Simulation summary

r2SCAN shifted to the HSE06 gap predicts that monoclinic LiVO3 (C2/c) has an index of refraction at 589 nm for light polarized 5° from the c-axis of 1.97, a refractive index nb at 589 nm of 2.11 and a refractive index at 589 nm nearly normal to the bc plane of 2.13.

r2SCAN+rVV10 shifted to the HSE06 gap gives C18H24CuN2O16S2 (P-1) an index of refraction at 47° to the b-axis for a wavelength of 589 nm of 1.53, an index of refraction at 589 nm for light polarized 35° from the c-axis of 1.71 and an index of refraction at 44° to the b-axis for a wavelength of 589 nm of 1.74.